[evGW@r2SCAN] KBa2SbO5 [Immm]: theoretical band gap = 4.98 eV